First-principles data

| formula | system | functional | remark | result |
|---|---|---|---|---|
| half-OH, half-H terminated Si(100)-(2×1) surface (one of each per dimer, every OH on the same side of the row) | etch step (*Si)2(*SiH)Si(OH) + HCl(g) → (*Si)2(*SiH)SiCl + H2O(g) (HCl replacing OH), 1.18 nm² cell | r2SCAN+rVV10 | not checked against measurements | adsorption energy before reaction (negative if bound) -0.52 eV; E_rxn, isolated reactants to isolated products -0.19 eV; reaction energy with products still adsorbed, relative to the separated reactants -0.67 eV; desorption energy of the gaseous reaction product 0.48 eV |
| clean Si(001)-2×1 | reaction AsH2C(CH3)3(g) → AsHC(CH3)3* + H* (dissociative adsorption) at neighbouring atoms of two dimers in one row (bare Ge and bare Ge), 2.36 nm² cell | rev-vdW-DF2//r2SCAN+rVV10 | not checked against measurements | adsorption energy before reaction (negative if bound) -1.14 eV |
| α-cristobalite SiO2(101) with a single-silanol density of 4.9 × 10^14 cm⁻² | etch step (*O)2(*S)SiF + HF(g) → (*O)(*S)SiF2 + *OH (HF breaking the Si-O back bond; S in place of one of the site's O neighbours), 1.63 nm² cell | ωB97M-V//r2SCAN+rVV10 | not checked against measurements | adsorption energy before reaction (negative if bound) -0.64 eV; reaction energy with the separated reactants as the zero of energy 0.10 eV; ΔE (separated reactants → product, best site) -0.28 eV |